1. rock-salt indium nitride, Mn-on-In substitution (Mn_In), substituted fraction x = 1/16: DFT-PBE lattice constant a 4.686 Å, average of the 6 shortest interatomic distances from the doping site 2.258 Å, change in cell volume per atom -1.388 %
2. rhombohedral antimony telluride, Mg-on-Sb substitution (Mg_Sb), Mg doping level: 25%: r²SCAN+D3(BJ) lattice constant a 4.244 Å, cell length c 29.70 Å, average of the 6 shortest interatomic distances from the doping site 2.952 Å, change in cell volume per atom -5.554 %